Within HSEsol, Al5InGa2Sb2As6 (#6) (under uniaxial strain of +2% in the [010] direction) is found to have a calculated band gap of 1.4 eV.
Within GGA-PBEsol, ZrHf3Si4 (#7) is found to have a calculated band gap of 0.0 eV.